First-principles data

- hexagonal GaN, point defect Au_i, charge +2, spin 1/2, about Cs symmetry, nucleus: Ga with 4 N at 1.90 to 2.01 Å and 1 Ga at 2.73 Å, 5.69 Å from the atom with the most spin: HSE06 hybrid DFT (remark: the isotropic part lacks core polarization) gallium-69 contact hyperfine constant -4.63 MHz, b(⁶⁹Ga) (axial hf term, A∥ = a + 2b) -0.36 MHz
- β-Ga2O3 (C2/m), point defect Be_Ga, charge +1, spin 1, on the Ga site with 4 O at a mean 1.84 Å, about C1 symmetry, nucleus: Ga with 4 O at 1.83 to 1.87 Å, 5.13 Å from the atom with the most spin: PBEsol on HSE06 geometries (remark: a lower, rearranged state exists; the isotropic part lacks core polarization) gallium-69 contact hyperfine constant -14.6 MHz, b(⁶⁹Ga) (axial hf term, A∥ = a + 2b) 0.45 MHz
- cubic GaP, point defect Cr_Ga, charge 0, spin 3/2, about C3v symmetry, nucleus: Ga with 4 P at 2.36 to 2.38 Å, 3.83 Å from the atom with the most spin, mean of 6 alike: HSE06 hybrid DFT (remark: the isotropic part lacks core polarization) gallium-69 contact hyperfine constant 20.7 MHz, b(⁶⁹Ga) (axial hf term, A∥ = a + 2b) 0.57 MHz
- zinc blende GaAs (F-43m), (O_As + H_i) complex, charge +1, spin 1/2, about Cs symmetry, nucleus: Ga with 1 H at 2.26 Å and 3 As at 2.43 to 2.45 Å, with the most spin: DD-PBE0 on HSE06 geometries (remark: this charge is never the stable one; the isotropic part lacks core polarization) gallium-69 contact hyperfine constant 774 MHz, b(⁶⁹Ga) (axial hf term, A∥ = a + 2b) 88.6 MHz